Li2ClF (space group P4/mmm), -1.5% uniaxial strain along [100]; DFT-PBE; total energy per atom referenced to zero strain 0.890 meV atom⁻¹; tension-positive uniaxial stress -1.175 GPa
Ti3Co2Ni2Si5 (space group Pmm2, #25), ε_biax = +1% in the (001) plane; MACE-MPA-0 (machine-learned potential); total energy per atom referenced to zero strain 1.549 meV atom⁻¹; average in-plane stress (tensile positive) 1.786 GPa
L1₁-ordered PtCu, ε_biax = +1% in the (0001) plane; BLYP (remark: doubtful); total energy per atom referenced to zero strain 2.209 meV atom⁻¹
Mn3FeP4 (space group Pm, #6), ε_biax = -0.75% in the (010) plane; MACE-MPA-0 (machine-learned potential); total energy per atom referenced to zero strain 1.871 meV atom⁻¹; average in-plane stress (tensile positive) -3.515 GPa
CuAu-ordered InGaSb2 (space group P-4m2, #115), under uniaxial strain of -1% in the [110] direction; PET-OMat-S (machine-learned potential); total energy per atom referenced to zero strain 0.357 meV atom⁻¹; tension-positive uniaxial stress -0.358 GPa
Mn3Sn (space group P63/mmc), +1% biaxial strain in the (0001) plane, other dimensions held; MACE-MPA-0 (machine-learned potential); total energy per atom referenced to zero strain 1.666 meV atom⁻¹; average in-plane stress (tensile positive) 1.687 GPa
MnFeCo (space group P3m1, #156), under uniaxial strain of +0.8% in the [11-20] direction; MACE-MPA-0 (machine-learned potential); total energy per atom referenced to zero strain 0.412 meV atom⁻¹; tension-positive uniaxial stress 1.437 GPa
wurtzite CdS (space group P63mc), -0.8% uniaxial strain along [11-20]; SevenNet-l3i5 (machine-learned potential); total energy per atom referenced to zero strain 0.223 meV atom⁻¹; tension-positive uniaxial stress -0.340 GPa
ScVAlC (space group P-6m2, #187), under uniaxial strain of -1% in the [11-20] direction; PET-OMat-S (machine-learned potential); total energy per atom referenced to zero strain 0.827 meV atom⁻¹; tension-positive uniaxial stress -1.813 GPa
Al4P2AsSb (space group Pmm2), -1% uniaxial strain along [010]; PBE+D3; total energy per atom referenced to zero strain 0.807 meV atom⁻¹; tension-positive uniaxial stress -1.116 GPa
MgAl2O4 (space group R3m, #160), ε_biax = -0.5% in the (0001) plane; rigid-ion Morse (force field); total energy per atom referenced to zero strain 0.628 meV atom⁻¹; average in-plane stress (tensile positive) -2.175 GPa
Al3PAsSb (space group P3m1, #156), applied [0001]–[11-20] shear of +1.5%; DFT-PBEsol; total energy per atom referenced to zero strain 0.532 meV atom⁻¹; shearing stress 0.471 GPa
Ge2SiN4 (space group Cc, #9), applied [010]–[001] shear of +3.38%; DFT-PBEsol; total energy per atom referenced to zero strain 3.676 meV atom⁻¹; shearing stress 3.262 GPa
In4Al4P4Sb3As (space group R3m), +1% biaxial strain in the (0001) plane; DFT-r2SCAN; total energy per atom referenced to zero strain 2.286 meV atom⁻¹; average in-plane stress (tensile positive) 1.350 GPa
Co2Pt3PdNi2 (space group Pmm2), -3% biaxial strain in the (100) plane; MACE-MPA-0 (machine-learned potential); total energy per atom referenced to zero strain 23.71 meV atom⁻¹; average in-plane stress (tensile positive) -10.03 GPa
RhCo (space group P-6m2), +2.4% biaxial strain in the (10-10) plane, other dimensions held; SevenNet-l3i5 (machine-learned potential); total energy per atom referenced to zero strain 17.02 meV atom⁻¹; average in-plane stress (tensile positive) 8.300 GPa
Mn2FeCo (space group P4mm, #99), ε_biax = +1.5% in the (110) plane; MEAM (force field); total energy per atom referenced to zero strain 4.840 meV atom⁻¹; average in-plane stress (tensile positive) 4.248 GPa
B2NAs (space group P-4m2, #115), ε_biax = -0.5% in the (110) plane; MACE-MPA-0+D3(BJ) (machine-learned potential) (remark: doubtful: it relaxed to a cell whose proportions differ from the given one's by over 8%); total energy per atom referenced to zero strain 0.574 meV atom⁻¹; average in-plane stress (tensile positive) -1.922 GPa
Ga3AlO6 (space group R3, #146), ε_biax = +1.6% in the (0001) plane; PET-OMAD-S (machine-learned potential); total energy per atom referenced to zero strain 6.701 meV atom⁻¹; average in-plane stress (tensile positive) 7.017 GPa
GeSi7 (space group Amm2, #38), under uniaxial strain of +0.5% in the [001] direction; CHGNet 0.3.0 (machine-learned potential); total energy per atom referenced to zero strain 0.090 meV atom⁻¹; tension-positive uniaxial stress 0.295 GPa
CdHgSe2 (space group P3m1, #156), ε_biax = -4.5% in the (11-20) plane; DFT-PBEsol; total energy per atom referenced to zero strain 20.85 meV atom⁻¹; average in-plane stress (tensile positive) -2.159 GPa
Ba2ZrTiO6 (space group P4/mmm, #123), under uniaxial strain of +1% in the [001] direction; DFT-r2SCAN; total energy per atom referenced to zero strain 0.975 meV atom⁻¹; tension-positive uniaxial stress 2.583 GPa
SnSi4C5 (space group P3m1), +0.75% biaxial strain in the (0001) plane; GFN1-xTB (tight binding); total energy per atom referenced to zero strain 1.973 meV atom⁻¹; average in-plane stress (tensile positive) 3.580 GPa
SnSiGe2 (space group P63mc), -0.8% biaxial strain in the (0001) plane; GFN1-xTB (tight binding); total energy per atom referenced to zero strain 1.245 meV atom⁻¹; average in-plane stress (tensile positive) -0.920 GPa
3R-WS2, ε_biax = -2.25% in the (0001) plane; PET-OMat-S+D3(BJ) (machine-learned potential); total energy per atom referenced to zero strain 16.43 meV atom⁻¹; average in-plane stress (tensile positive) -6.812 GPa
TlAl2CAs (space group P4mm, #99), ε_biax = +2% in the (001) plane; PET-OMat-S (machine-learned potential); total energy per atom referenced to zero strain 6.725 meV atom⁻¹; average in-plane stress (tensile positive) 2.627 GPa
Ga4As3Sb (space group R3m, #160), ε_biax = -2.4% in the (0001) plane; DFT-r2SCAN; total energy per atom referenced to zero strain 14.49 meV atom⁻¹; average in-plane stress (tensile positive) -4.059 GPa
Si5GeN8 (space group Cc, #9), ε_biax = +1% in the (001) plane; DFT-r2SCAN; total energy per atom referenced to zero strain 2.991 meV atom⁻¹; average in-plane stress (tensile positive) 4.797 GPa
Zn3InGaO6 (space group R3m, #160), [0001] axis strained by +3%, remaining dimensions unchanged; DFT-PBE; total energy per atom referenced to zero strain 7.310 meV atom⁻¹; tension-positive uniaxial stress 6.520 GPa
CdHgSSe (space group P3m1, #156), ε_biax = -2% in the (0001) plane; Stillinger-Weber (force field); total energy per atom referenced to zero strain 7.826 meV atom⁻¹; average in-plane stress (tensile positive) -2.429 GPa
C54 TiSi2, [001] axis strained by +2%, remaining dimensions unchanged; PET-OMat-S (machine-learned potential); total energy per atom referenced to zero strain 5.981 meV atom⁻¹; tension-positive uniaxial stress 6.593 GPa
Ga5AlN2P4 (space group Cm), -3% uniaxial strain along [010]; DFT-PBEsol; total energy per atom referenced to zero strain 7.966 meV atom⁻¹; tension-positive uniaxial stress -5.101 GPa